Calculated properties

Compound	System	Method	Remark	Result
slab model of the orthorhombic Pca21 HfO2 (111) surface (free-standing, 2 cation layers)	polar axis c, 1×2 cell, with 1 × (O²⁻ added on the positive face and O²⁻ taken off on the negative face) per 90 Å² cell, faces named by its polarization as cut	r²SCAN+rVV10	not checked against measurements; the film left that phase as it relaxed, and what it became depends on the search	cation layer 1–2 spacing (numbering from the +P face) 3.129 Å
a free-standing (011) film of 8 cation layers cut from monoclinic (P21/c) Hf0.5Zr0.5O2	Hf and Zr in alternate planes, with 3 × (O replaced by 2 F) on each face per 38 Å² cell	r²SCAN+rVV10	not checked against measurements	cation interlayer distance d_1,2, counted from the higher-vacuum-level face 1.728 Å; cation interlayer distance d_2,3, counted from the higher-vacuum-level face 2.067 Å; cation interlayer distance d_3,4, counted from the higher-vacuum-level face 1.552 Å; cation interlayer distance d_4,5, counted from the higher-vacuum-level face 2.127 Å; cation interlayer distance d_5,6, counted from the higher-vacuum-level face 1.551 Å; cation interlayer distance d_6,7, counted from the higher-vacuum-level face 2.070 Å